TiMnAu6 intermetallic in C2/m, #12 was studied in GGA-PBEsol, where its lowest optical phonon frequency at Γ (imaginary shown as negative) equals 53.30 cm^-1.
Within PET-OMat-S (machine-learned potential), Ti2Fe2RhPtAl2 in P-4m2 is found to have a lowest optical phonon frequency at Γ (imaginary shown as negative) of 127.6 cm^-1.
Within GGA-PBEsol, the gallium aluminum phosphide GaAl2P3 in P3m1, #156 (+1.6% uniaxial strain along [0001]) is found to have a lowest optical phonon frequency at Γ (imaginary shown as negative) of 84.50 cm^-1.
Within WC, NaPbMnH6 in F-43m is found to have a lowest optical phonon frequency at Γ (imaginary shown as negative) of 85.70 cm^-1.